Compound; Space group; Case; Theory; Remark; Result
clean, atomically flat Os2Al3-type Ru2Al3(110) surface; -; primitive surface mesh; r²SCAN; -; percentage change in the first interlayer spacing on relaxation -0.5 %
the gas-phase reaction Hf(CH3O)3Cp + cyclo[OSiH2OSiH2] → Hf(OSiH2OSiH2(cyclo[CHCHCHCHCH]))(CH3O)3; -; "second reactant: a molecular model of a siloxane ring of two Si; surface modeled: silica"; ωB97X-D3(BJ); -; "Hf Hirshfeld charge (product) 0.87 e; Hirshfeld (stockholder) charge on the silicon atom at the site of reaction in the product 0.41 e"
amorphous SiO2 with 4.1 OH/nm²; -; "reaction O-H* + Hf(NMe2)4 → O-Hf(NMe2)3* + HNMe2 (Hf(NMe2)4 = tetrakis(dimethylamido)hafnium) at a full inhibitor layer of dichlorodimethylsilane (bound by SiMe2Cl2 + H* → SiC2H6Cl* + HCl; 2.8 per nm²), 1.45 nm² supercell"; HSE06-D3(BJ)//r²SCAN+rVV10; "not checked against measurements; one patch of a glass that a learned potential made; the slab has a lower form"; "energy change of reaction from isolated reactants to adsorbed products -1.22 eV; overall reaction energy, separated reactants to separated products -0.96 eV"
bare Si(100), with buckled dimers (p(2×2)); -; Ta atom (bonded to 5 N) of intact adsorbed Ta(NMe2)5, coverage 0.85 per nm²; PBEsol ΔSCF on r²SCAN+rVV10 geometries; "its lab check passed, but had no case like this; partly dissociated, with a bond stretched by over 18%; its calibration, in a metal, may not carry over; at best metastable, as a reacted form is lower; less sure, as electrons probably drifted into a level that the hole pulls down; less sure for a transition metal in a compound"; Ta 4f7/2 core-electron binding energy (CEBE) from the adsorbate-free substrate's vacuum level on a scale anchored to one measured line 30.24 eV
β-Si3N4(0001) with 6.0 Si-H and 6.0 NH per nm²; -; reaction Si-H* + SiMe3(NMe2) → Si-NMe2* + SiHMe3 (SiMe3(NMe2) = (dimethylamino)trimethylsilane), 1.50 nm² cell, gas at 10 Pa; transition-state theory on HSE06-D3(BJ)//r²SCAN+rVV10; "r2SCAN+rVV10 missed its lab check on sticking probabilities; with estimated vibrations"; "Arrhenius activation energy for reaction from the adsorbed state (250 °C) 2.14 eV; log10(k/s⁻¹) from the adsorbed state at 250 °C -10.4; log10 k_r (reverse reaction, k_r in s⁻¹) at 250 °C -7.9; base-10 logarithm of the reactive sticking coefficient, 250 °C -22.4"
hexagonal BaZnSi; P63/mmc, hexagonal; r2SCAN-relaxed structure; HSE06 + Boltzmann transport with a constant mean free path; not checked against measurements; "transverse orbital magnetoresistance Δρ/ρ at Bλ = 100 T nm (averaged over three axes) 1.6 %; transverse orbital magnetoresistance Δρ/ρ at Bλ = 1000 T nm (averaged over three axes) 77 %; relative resistivity change from orbital motion in a longitudinal magnetic field, averaged over three axes at Bℓ = 100 T nm 0.13 %; relative resistivity change from orbital motion in a longitudinal magnetic field, averaged over three axes at Bℓ = 1000 T nm 3.6 %"
reaction [Ga(H3SiO4)(H2O)5]²⁺ + H3SiO4⁻ ⇌ [Ga(H3SiO4)2(H2O)4]⁺ + H2O in aqueous solution; -; ligand, in any protonation state: silicate; ωB97M-V/C-PCM//B3LYP-D4 with no outer waters; the same calculation in ωB97M-V/SMD missed its lab check; log₁₀ K_bind (25 °C) 26.8
amorphous indium gallium oxide with an atomic In:Ga ratio of 3:1; -; "O atom (bonded to 2 In and 1 Ga; 3.12 Å from the defect) at an O vacancy (charge +2; the missing O was bonded to 3 In; nearest metals In at 2.3 Å, In at 2.5 Å, In at 2.6 Å, In at 2.6 Å and Ga at 3.5 Å)"; LAK on r²SCAN geometries; "such values missed their lab check; a learned potential made the glass; the sign means little, as η is near 1"; ¹⁷O NMR quadrupolar coupling parameter C_Q -4.44 MHz